When a neutral missing O atom in YCu7O12 (space group No. 204) (40-atom simulation cell, with respect to the elemental phases) is calculated with LDA (remark: doubtful: it includes the strain energy of another functional's geometry), the defect formation energy is 1.5 eV. When a neutral Ni antisite on the Ir site in Ti3Ir2NiInAl2 (space group No. 38) (27-atom simulation cell, with respect to the elemental phases) is calculated with SevenNet-l3i5 (machine-learned potential), the defect formation energy is 0.8 eV. We ran PET-MAD-S 1.6 (machine-learned potential) on a neutral Mg-on-Zr antisite (next to 12 Zr) in MgZr3 (space group P4/mmm) (36-atom cell, Mg-rich) and found that its defect formation energy is 0.3 eV. When a neutral Fe antisite on the Si site in L21 ZrFe2Si (32-atom simulation cell, with respect to the elemental phases) is calculated with MACE-MPA-0 (machine-learned potential), the defect formation energy is 1.9 eV. When a neutral missing Ta atom in Ta2V3W (space group No. 166) (24-atom simulation cell, with respect to the elemental phases) is calculated with PBEsol, the defect formation energy is 6.6 eV. When a neutral Ti antisite on the Sr site in Sr2ZrTiO6 (space group No. 12) (30-atom simulation cell, with respect to the elemental phases) is calculated with SevenNet-l3i5+D3(BJ) (machine-learned potential), the defect formation energy is 3.3 eV. When a neutral missing Nb atom in Z-phase NbCrN (24-atom simulation cell, with respect to the elemental phases) is calculated with PBEsol, the defect formation energy is 3.2 eV. We ran r2SCAN on a neutral missing Pt atom (site 5 of 7) in Pt11Al5 (space group No. 10) (platinum-rich, 32 atoms/cell) and found that its defect formation energy is 1.8 eV. When neutral interstitial Ag in Ag11CuSn3Sb (space group No. 25) (32-atom simulation cell, with respect to the elemental phases) is calculated with BEEF-vdW (remark: doubtful: it includes the strain energy of another functional's geometry), the defect formation energy is 2.4 eV. When a neutral Ti-on-Ta antisite in Ti2TaSn (space group P42/mmc) (32-atom cell, from the pure elements) is calculated with MACE-MPA-0 (machine-learned potential), the defect formation energy is -0.4 eV. When a neutral missing Ni atom in LaScNiS3 (space group No. 11) (24-atom simulation cell, with respect to the elemental phases) is calculated with HSE06 (remark: doubtful: it includes the strain energy of another functional's geometry), the defect formation energy is -0.1 eV. When neutral interstitial Si in Mg4SnSiO8 (space group No. 12) (28-atom simulation cell, with respect to the elemental phases) is calculated with MACE-MPA-0+D3(BJ) (machine-learned potential), the defect formation energy is 3.5 eV. We ran r2SCAN on a neutral missing N atom (site 4 of 4) in Al3GaN4 (space group No. 156) (32-atom simulation cell, with respect to the elemental phases) and found that its defect formation energy is 6.5 eV. We ran PBEsol on a neutral Cl interstitial in Rb2PdF2Cl2 (space group Cmmm) (28-atom cell, from the pure elements) and found that its defect formation energy is 0.3 eV. We ran PBEsol on a neutral missing N atom (site 2 of 2) in Ti3CN2 (space group No. 129) (48-atom simulation cell, with respect to the elemental phases) and found that its defect formation energy is 2.9 eV. We ran r2SCAN on neutral interstitial Sb in InGa5Sb6 (space group No. 146) (24-atom simulation cell, with respect to the elemental phases) and found that its defect formation energy is 3.3 eV. We ran r2SCAN+SOC on a neutral Ta-on-Al antisite in YTaAl (space group P4/nmm) (24-atom cell, from the pure elements) and found that its defect formation energy is 2.2 eV. When a neutral Li interstitial defect in Y6UO12 (space group No. 148) (38-atom simulation cell, with respect to the elemental phases) is calculated with GAM (remark: doubtful: it includes the strain energy of another functional's geometry), the defect formation energy is -1.1 eV. When a neutral Nb antisite on the Co site in Nb3Co (space group No. 223) (niobium-rich, 32 atoms/cell) is calculated with HSE06 (remark: doubtful: it includes the strain energy of another functional's geometry), the defect formation energy is 0.5 eV. When a neutral missing Y atom in Y6In2CO (space group No. 225) (30-atom simulation cell, with respect to the elemental phases) is calculated with HSE06 (remark: doubtful: it includes the strain energy of another functional's geometry), the defect formation energy is 2.0 eV. We ran TM on neutral interstitial Mg in CaMg2AsSb (space group No. 156) (45-atom simulation cell, with respect to the elemental phases) (remark: doubtful: it includes the strain energy of another functional's geometry) and found that its defect formation energy is 1.4 eV. When a neutral missing Pt atom (site 2 of 3) in Mg3RhPt2 (space group No. 164) (48-atom simulation cell, with respect to the elemental phases) is calculated with HSE06 (remark: doubtful: it includes the strain energy of another functional's geometry), the defect formation energy is 2.1 eV. We ran SevenNet-l3i5 (machine-learned potential) on a neutral Kr interstitial defect in Au4In (space group No. 12) (indium-rich, 30 atoms/cell) and found that its defect formation energy is 5.2 eV. We ran HSE06+D3(BJ) on a neutral missing Nb atom in VNbO4 (space group No. 187) (24-atom simulation cell, with respect to the elemental phases) (remark: doubtful: it includes the strain energy of another functional's geometry) and found that its defect formation energy is 7.2 eV.